DFT results

## bare Cu(111), reaction AlH3(NMe3) → AlH3* + NMe3* (AlH3(NMe3) = trihydrido(trimethylamine)aluminium), 0.88 nm² cell
r²SCAN+rVV10 results
remark: the saddle may be that of another motion
Bader charge of the reacting Cu atom at the transition state: 0.05 e
Bader charge of the reacting Al atom at the transition state: 2.16 e
Bader charge of the reacting N atom at the transition state: -1.05 e